## α-alumina (R3̄c), complex formed by a Ga dopant on an Al site and a Cl dopant on an O site, charge 0, spin 1/2, about C1 symmetry, nucleus: O with 3 Al at 1.83 to 1.93 Å and 1 Ga at 1.98 Å, 1.98 Å from the atom with the most spin
r2SCAN on HSE06 geometries results
remark: this charge is never the stable one; the sign means little, as η is near 1
¹⁷O quadrupole coupling constant: 1.58 MHz

## AlN(0001) slab with three F adatoms per four first-layer Al atoms, C atom (in C2H5; bonded to 2 H and C, and to Al of the surface) of reacted ZnEt2 (split into C2H5Zn (on F) and C2H5 (on Al)), 1.00 nm⁻² coverage
r2SCAN ΔSCF on r2SCAN+rVV10 geometries results
remark: its lab check passed, but had no case like this; the slab has an unscreened polarization field; the slab's own field lowers the top's lines by roughly 0.55 eV against the substrate's; other products may be lower
binding energy Eb of the carbon 1s level with respect to the vacuum level of the surface without adsorbates (calibrated to one measured line): 288.92 eV